Simulation summary

When crystalline WC on top of amorphous ZrO2, with 4.5 O/nm² at the interface is calculated with DFT (r2SCAN) (remark: a learned potential made the glass; this method failed its lab check), the effective work function of the metal on the dielectric is 5.211 eV.